Ti4NbC4 (#87), Si(C), site fraction 1/16 | DFT-PBEsol | energy of substitution 3.08 eV
Cd4ZnS5 (#160), (11-20) surface plane, 8.1 Å slab | HISS | theoretical band gap 3.20 eV
aluminate sodalite Cd4Al6O12Te, Vac(Cd)^0, 46-atom host supercell, chemical potentials taken from the elemental phases | r²SCAN+rVV10 (remark: doubtful) | ΔE_f 6.08 eV
YScPd (#62), (001) surface plane, 8.3 Å slab | WC | work function φ 2.11 eV
SrCuAlN (#129) | DFT-r2SCAN | V/N 17.2 A^3/atom
Pd4Ni2Pt3 (#42) | EAM (force field) | V/N 13.9 A^3/atom
lacunar spinel Mo4GaS8 (#216), Se(S) (3-fold site), 12.5% Se doping | HSE12s | net magnetic moment of the simulation cell (spin only) 1 Bohr magnetons | maximum local spin moment 0.264 Bohr magnetons
PdNi2Se2 (#12), Pt(Ni), site fraction 1/16 | DFT-HSE06 | electronic density of states near the Fermi level (within about 0.4 eV) 0.489 states/eV per atom
Zr5Fe4Rh (P4/mmm), (101) surface, 9.3 Å film | DFT-PBEsol | electronic density of states near the Fermi level (within about 0.2 eV) 1.002 states/eV per atom | spin polarisation of the electronic states near the Fermi level -8.24 % | maximum local spin moment 2.261 Bohr magnetons
Al3AsSb2 (#186), (10-10) surface plane, 3.7 Å slab | HSEsol | theoretical lowest direct bandgap 2.198 eV
Sc2AsO (R-3m) | DFT-HSE06 | electronic density of states near the Fermi level (within about 0.4 eV) 0.317 states/eV per atom | Hill shear modulus 65.71 GPa | aggregate Young's modulus Y (VRH) 167.1 GPa | c11 187.6 GPa | c12 88.35 GPa | c13 82.67 GPa
Li2MnZrSe4 (P2/m), neutral Zr-on-Li antisite (site 1 of 2), 32-atom cell, from the pure elements | DFT-PBEsol (remark: not the ground state) | ΔE_f -0.05 eV